Simulation summary

- Sn3GeTe2S2Se4, sheet: PW91 (remark: doubtful: it includes the strain energy of another functional's geometry) energy of mixing from Sn3GeS4Se4 and Sn3GeTe4Se4 as such sheets 2.926 meV/atom